When monoclinic KCaPO$_{4}$ [P2$_{1}$/c] is calculated with HSE06 hybrid DFT, the calculated direct band gap is 6.008 eV.